First-principles data

Task: estimate the r²SCAN+rVV10 with independent particles and HSE06's gap, at 2000 nm result for ReTc5Sn2As12 (#36) (gap: HSE06, wavelength: 2000, thickness: 500).
Answer: refractive index at 2000 nm, if that lies below the direct gap 4.84 and birefringence at 2000 nm, if that lies below the direct gap 0.021